First-principles data

Q: What does PW6B95-D3(BJ)//ωB97X-D3(BJ) give for the product complex for the gas-phase ligand-exchange reaction WO(CH3)Cl3 + Al(CH3)3 → WO(CH3)2Cl2 + Al(CH3)2Cl (singlet state) (remark: not checked against measurements)?
A: The ΔH(298 K) relative to separated reactants is -149.7 kJ mol⁻¹.

Q: What does PBE0-D3(BJ)//ωB97X-D3(BJ) give for the reactant complex of the gas-phase abstraction Cu(Me-amd) + CH3 → Cu(CH3NC(CH2)NCH3) + CH4 (doublet; Me-amd: N,N'-dimethylacetamidinate) (remark: not checked against measurements)?
A: The ΔH(298 K) relative to separated reactants is -126.7 kJ mol⁻¹.

Task: estimate the PBE0-D3(BJ)//ωB97X-D3(BJ) result for the product complex of the gas-phase protolysis Mo(N(CH3)2)4 + CH3CH(CH3)OH → Mo(CH3CH(CH3)O)(N(CH3)2)3 + HN(CH3)2 (singlet) (remark: not checked against measurements).
Answer: ΔH(298 K) relative to separated reactants -49.4 kJ mol⁻¹

Q: What does PBE0-D3(BJ)//ωB97X-D3(BJ) give for the post-reactive complex in the gas-phase abstraction reaction of ZrF4 with SiCl3 to give ZrF3 and SiCl3F (multiplicity = 2) (remark: not checked against measurements)?
A: The ΔH(298 K) relative to separated reactants is -12.4 kJ mol⁻¹.

Task: estimate the PW6B95-D3(BJ)//ωB97X-D3(BJ) result for an intermediate of the gas-phase silylation Rh(acac)(cod) + SiH2Cl2 → Rh(SiHCl2)(cod) + Hacac (singlet, whose only reacting bonds are the old Rh-O and the new Rh-Si; Hacac: acetylacetone (enol), acac: acetylacetonate, cod: 1,5-cyclooctadiene) (remark: not checked against measurements).
Answer: ΔH(298 K) relative to separated reactants -14.7 kJ mol⁻¹

Task: estimate the ωB97M-V//ωB97X-D3(BJ) result for the product complex of the gas-phase protolysis Mo(CH2CHCH2)Cp(CO)2 + H2O2 → Mo(OOH)Cp(CO)2 + CH3CHCH2 (singlet state) (remark: not checked against measurements).
Answer: ΔH(298 K) relative to separated reactants -23.0 kJ mol⁻¹

Q: What does r²SCAN-D4//ωB97X-D3(BJ) give for the reactant complex of the gas-phase ligand exchange Cu(acac)2 + SiH(CH3)3 → CuH(acac) + Si(CH3)3(OC(CH3)(CHC(CH3)(O))) (doublet; acac: acetylacetonate) (remark: not checked against measurements)?
A: The ΔH(298 K) relative to separated reactants is -23.5 kJ mol⁻¹.

Task: estimate the r²SCAN-D4//ωB97X-D3(BJ) result for the pre-reactive complex for the protonolysis reaction InCl3 + HBr → InBrCl2 + HCl in the gas phase (singlet state) (remark: not checked against measurements).
Answer: ΔH(298 K) relative to separated reactants -34.6 kJ mol⁻¹

Q: What does r²SCAN-D4//ωB97X-D3(BJ) give for the reactant complex of the gas-phase ligand exchange NbCp(CO)4 + Al(CH3)3 → Nb(CH3)(CO)4 + Al(CH3)2Cp (singlet) (remark: not checked against measurements)?
A: The ΔH(298 K) relative to separated reactants is -21.3 kJ mol⁻¹.

Q: What does PW6B95-D3(BJ)//ωB97X-D3(BJ) give for the product complex of the gas-phase protolysis Hf(N(CH3)2)3Cp + HCl → Hf(N(CH3)2)2CpCl + HN(CH3)2 (singlet state) (remark: not checked against measurements)?
A: The ΔH(298 K) relative to separated reactants is -156.7 kJ mol⁻¹.

Task: estimate the PW6B95-D3(BJ)//ωB97X-D3(BJ) result for the reactant complex of the gas-phase reaction MoCp2 + Si(NH2)(OSiH3)3 → MoH(NHSi(OSiH3)3)Cp2 (triplet; second reactant: a molecular model of an amino group on oxide; surface modeled: silicon oxynitride) (remark: not checked against measurements).
Answer: ΔH(298 K) relative to separated reactants -34.5 kJ mol⁻¹

Q: What does PBE0-D3(BJ)//ωB97X-D3(BJ) give for the pre-reactive complex for the protonolysis reaction In(CH3)F2 + HF → InF3 + CH4 in the gas phase (singlet state) (remark: not checked against measurements)?
A: The ΔH(298 K) relative to separated reactants is -59.7 kJ mol⁻¹.

Q: What does PBE0-D3(BJ)//ωB97X-D3(BJ) give for the encounter complex for gas-phase conversion of SiF(CH3)3 and Al(CH3)3 into Si(CH3)4 and Al(CH3)2F by ligand exchange (singlet state) (remark: not checked against measurements)?
A: The ΔH(298 K) relative to separated reactants is -48.7 kJ mol⁻¹.

Task: estimate the ωB97M-V//ωB97X-D3(BJ) result for the reactant complex of the gas-phase ligand exchange SiH2ClCH3 + BH3 → SiH3Cl + BH2CH3 (singlet) (remark: not checked against measurements).
Answer: ΔH(298 K) relative to separated reactants -56.2 kJ mol⁻¹

Q: What does ωB97M-V//ωB97X-D3(BJ) give for an intermediate in the gas-phase ligand metathesis TiH3Cl + BH3 → TiH4 + BH2Cl (in the singlet state, with the new bonds and those yet to be cleaved) (remark: not checked against measurements)?
A: The ΔH(298 K) relative to separated reactants is -81.3 kJ mol⁻¹.

Task: estimate the PW6B95-D3(BJ)//ωB97X-D3(BJ) result for an intermediate in the gas-phase ligand metathesis RhCl(CO)2 + Ga(CH3)3 → Rh(CH3)(CO)2 + Ga(CH3)2Cl (in the singlet state, with the new bonds and those yet to be cleaved) (remark: not checked against measurements).
Answer: ΔH(298 K) relative to separated reactants -134.5 kJ mol⁻¹

Task: estimate the r²SCAN-D4//ωB97X-D3(BJ) result for an intermediate of the gas-phase oxidative addition RhCp + PH3 → RhH(PH2)Cp (on the triplet surface, with both reactant-side and product-side bonds) (remark: not checked against measurements).
Answer: ΔH(298 K) relative to separated reactants -157.0 kJ mol⁻¹

Q: What does ωB97M-V//ωB97X-D3(BJ) give for an intermediate of the gas-phase ligand exchange Ni(CH2CHCH2)Cp + Al(N(CH3)2)3 → Ni(N(CH3)2)Cp + Al(CH2CHCH2)(N(CH3)2)2 (in the singlet state, with the new bonds and those yet to be cleaved) (remark: not checked against measurements)?
A: The ΔH(298 K) relative to separated reactants is -62.3 kJ mol⁻¹.

Task: estimate the PBE0-D3(BJ)//ωB97X-D3(BJ) result for the reactant complex of the gas-phase reaction MoH2Cp2 + C6H5OH → MoH2(OC6H5)Cp + CpH (singlet; second reactant: a molecular model of a phenolic hydroxyl; surface modeled: an oxidised carbon mask, or a resist) (remark: not checked against measurements).
Answer: ΔH(298 K) relative to separated reactants -38.6 kJ mol⁻¹

Q: What does PW6B95-D3(BJ)//ωB97X-D3(BJ) give for the reactant complex of the gas-phase abstraction Rh(EtCp)(chd) + Br → Rh(cyclo[CH2CHCHCHCHCH])(EtCp) + HBr (doublet; chd: 1,3-cyclohexadiene) (remark: not checked against measurements)?
A: The ΔH(298 K) relative to separated reactants is -133.6 kJ mol⁻¹.

Q: What does ωB97M-V//ωB97X-D3(BJ) (ωB97X-V for some structures) give for the product complex for the gas-phase protonolysis reaction WH2Cl4 + H2 → WH3Cl3 + HCl (singlet state) (remark: not checked against measurements)?
A: The ΔH(298 K) relative to separated reactants is 13.1 kJ mol⁻¹.

Q: What does r²SCAN-D4//ωB97X-D3(BJ) give for the reactant complex of the gas-phase ligand exchange Ni(acac)2 + SiH(CH3)3 → NiH(acac) + Si(CH3)3(OC(CH3)(CHC(CH3)(O))) (triplet; acac: acetylacetonate) (remark: not checked against measurements; a ground state's spin is unsure)?
A: The ΔH(298 K) relative to separated reactants is -32.9 kJ mol⁻¹.

Q: What does r²SCAN-D4//ωB97X-D3(BJ) give for the product complex for the gas-phase ligand-exchange reaction TaH2(CH3)Cl2 + AlH3 → TaH3Cl2 + AlH2(CH3) (singlet state) (remark: not checked against measurements)?
A: The ΔH(298 K) relative to separated reactants is -159.1 kJ mol⁻¹.

Task: estimate the r²SCAN-D4//ωB97X-D3(BJ) result for the reactant complex of the gas-phase protolysis Ir(acac)(cod) + HN(CH3)2 → Ir(N(CH3)2)(cod) + Hacac (singlet; Hacac: acetylacetone (enol), acac: acetylacetonate, cod: 1,5-cyclooctadiene) (remark: not checked against measurements).
Answer: ΔH(298 K) relative to separated reactants -19.4 kJ mol⁻¹

Task: estimate the r²SCAN-D4//ωB97X-D3(BJ) result for the reactant complex of the gas-phase ligand exchange Nb((CH3)3CN)(N(CH3)2)3 + Al(CH3)2Cl → Nb((CH3)3CN)(N(CH3)2)2Cl + Al(N(CH3)2)(CH3)2 (singlet state) (remark: not checked against measurements).
Answer: ΔH(298 K) relative to separated reactants -148.3 kJ mol⁻¹

Q: What does PW6B95-D3(BJ)//ωB97X-D3(BJ) give for the reactant complex of the gas-phase reaction MoCp2 + B(OH)(OSiH3)2 → MoH(OB(OSiH3)2)Cp2 (triplet; second reactant: a molecular model of boron's hydroxyl; surface modeled: silica) (remark: not checked against measurements)?
A: The ΔH(298 K) relative to separated reactants is -27.7 kJ mol⁻¹.

Q: What does ωB97M-V//ωB97X-D3(BJ) give for the encounter complex for gas-phase conversion of MoF5 and SiH(CH3)3 into MoHF4 and SiF(CH3)3 by ligand exchange (multiplicity = 2) (remark: not checked against measurements)?
A: The ΔH(298 K) relative to separated reactants is -50.3 kJ mol⁻¹.

Task: estimate the r²SCAN-D4//ωB97X-D3(BJ) result for the product complex of the gas-phase ligand exchange Rh(hfac)(CO)2 + Al(CH3)2Cl → RhCl(CO)2 + Al(hfac)(CH3)2 (singlet; hfac: hexafluoroacetylacetonate) (remark: not checked against measurements).
Answer: ΔH(298 K) relative to separated reactants -131.6 kJ mol⁻¹

Task: estimate the PBE0-D3(BJ)//ωB97X-D3(BJ) result for the post-reactive complex in the gas-phase abstraction reaction of InF3 with GeH3 to give InF2 and GeH3F (multiplicity = 2) (remark: not checked against measurements).
Answer: ΔH(298 K) relative to separated reactants -162.9 kJ mol⁻¹

Task: estimate the ωB97M-V//ωB97X-D3(BJ) result for an intermediate in the gas-phase ligand metathesis YCl3 + AlH(CH3)2 → YHCl2 + Al(CH3)2Cl (in the singlet state, with the new bonds and those yet to be cleaved) (remark: not checked against measurements).
Answer: ΔH(298 K) relative to separated reactants -152.1 kJ mol⁻¹

Q: What does PBE0-D3(BJ)//ωB97X-D3(BJ) give for the product-side complex on the gas-phase silylation pathway from Ti(CH3)Cl3 + SiH2Cl2 to Ti(SiHCl2)(CH3)Cl2 + HCl (singlet state) (remark: not checked against measurements)?
A: The ΔH(298 K) relative to separated reactants is 137.2 kJ mol⁻¹.

Task: estimate the PW6B95-D3(BJ)//ωB97X-D3(BJ) result for the reactant complex of the gas-phase ligand exchange RuOF4 + SiH2Cl2 → RuOClF3 + SiH2ClF (singlet) (remark: not checked against measurements).
Answer: ΔH(298 K) relative to separated reactants -13.9 kJ mol⁻¹